Within r2SCAN, Pt7PdW2Mo2 (space group Pmm2) (+1.5% biaxial strain in the (001) plane, other dimensions held) (remark: doubtful) is found to have an energy relative to the unstrained cell of 14.33 meV/atom. Al2InB5N8 (space group P3m1) was studied in optB86b-vdW, where its density of states within about 0.4 eV of the Fermi level equals 0.197 states/eV per atom. Within WC, ZrGe (space group P63/mmc) is found to have a density of states within about 0.2 eV of the Fermi level of 0.385 states/eV per atom and a mean Fermi velocity of 4.512 10⁵ m/s. SnHf3C4 (space group Pm) (on the lattice of Ge3SnC4) was studied in r2SCAN, where its density of states within about 0.2 eV of the Fermi level equals 0.479 states/eV per atom. Within PBEsol, HgPbSeTe (space group R3m) (remark: without LO-TO splitting) is found to have a highest zone-center phonon frequency of 144 cm-1. Ni5Mo3 (space group Pmm2) was studied in PET-OMat-S (machine-learned potential), where its lowest optical phonon at the zone centre (negative if imaginary) equals 101.8 cm⁻¹. Within AM05+SOC, Mn2Fe5Pd3 (space group P2/m) (remark: doubtful) is found to have a net magnetic moment of 0.92 μB/atom. Within PBEsol, Fe7Co (space group I4/mmm) is found to have a density of states within about 0.2 eV of the Fermi level of 0.864 states/eV per atom, a spin polarisation near the Fermi level of 32.69 %, a largest spin moment on one atom of 2.354 μB, a magnetocrystalline anisotropy (positive for an easy axis) of -0.005 meV/atom, a magnetocrystalline anisotropy per volume (positive for an easy axis) of -0.078 MJ/m³ and an orbital moment of the most magnetic element of 0.047 μB. InWN3 (space group Pmc21) (+1% biaxial strain in the (001) plane) was studied in HSE06, where its computed smallest direct gap equals 2.011 eV and its median energy of the optical transitions equals 4.748 eV. Within PET-OMAD-S (machine-learned potential), In4GaAs4Sb (space group R3m) is found to have a bulk modulus of 53 GPa. Pt6Rh2Mn (space group C2/m) was studied in r2SCAN (remark: not the ground state), where its net magnetic moment equals 0.51 μB/atom. NbTa3O6 (space group P-1) (-2.4% uniaxial strain along [100]) was studied in PET-OMAD-S (machine-learned potential), where its volume equals 13.2 Å³/atom.